1. Ti₃Fe₈Al in R3m, rhombohedral: PBEsol (remark: doubtful) a 4.683 Å, c-axis length 22.95 Å
2. Cu₈GaAl₂ in P1̄, triclinic, substitutional Ni on the Cu site (site 3 of 4), sublattice concentration 1/24: r2SCAN a 3.679 Å, lattice parameter b 5.865 Å, c-axis length 6.743 Å, average nearest-neighbor distance at the 12-coordinate dopant site 2.569 Å, relative change in mean atomic volume -0.437 %